compound	space group	case	theory	remark	result
molybdenite (moly disulfide)	P6_3/mmc	V(Mo)-H(i)	hybrid DFT (HSE06)	another spin is within 0.1 eV	total spin moment for q = -1 0 Bohr magnetons; total spin moment for q = -2 1 Bohr magnetons
tungsten sulfide selenide (WSeS)	P-6m2	point defect Se(i), growth conditions most conducive to defect formation	r²SCAN+rVV10 with HSE06 band edges	-	energy of defect formation with the Fermi level at the gap centre 3.97 eV
zinc-blende SiGe	F-43m	F(i)-H(i), chemically ordered alloy	hybrid DFT (HSE06)	F_i can rearrange into a lower defect	pairing energy (F(i)^1- + H(i)^1+ ⇌ (F(i)-H(i))^0, energy cost of separating the pair) 1.21 eV
La3Si6N11	P4bm	(111) surface, ending in half a plane of N over La and, on the other side, ending in half a plane of N over 2 La	DFT (r2SCAN)	-	average surface energy 1.72 J m-2; energy of the lowest unoccupied surface state below the CBM 1.37 eV; mean direction-averaged surface stress (tensile positive) -0.1 N/m